Simulation summary

Q: What does r2SCAN+rVV10 give for tetragonal ordered MgTe₀.₈S₀.₂ [I4̄]?
A: The bulk modulus is 42 GPa.

Q: What does r2SCAN give for cubic ytterbium dodecaboride (YbB₁₂) [Fm3̄m]?
A: The elongation of the equilibrium shape is 1, the flatness of the equilibrium shape is 1, the mean surface energy of the equilibrium shape is 2.69 J/m², the formation energy of a 5 nm particle is -0.067 eV per atom, the sphericity of the equilibrium shape is 0.98 and the share of the equilibrium shape on {100} is 15.6 %.

Task: estimate the r2SCAN result for Li3Cu13 [Amm2].
Answer: bulk modulus 118 GPa

Task: estimate the r2SCAN result for a (100)-oriented tetragonal Na₂BaSnS₄ surface [I4̄2m].
Answer: surface energy 0.41 J/m²